Within HSE06 on r²SCAN geometries, a Ga atom (bonded to 4 O at 1.81 to 1.91 Å) (the highest in coupling of 3 such) in reduced-density amorphous InGaZnO4 (ρ = 4.75 g cm⁻³) (melt-quench model no. 6, without defects) (remark: such values missed their lab check; a learned potential made the glass) is found to have a ⁷¹Ga NMR quadrupolar coupling parameter C_Q of 18.5 MHz.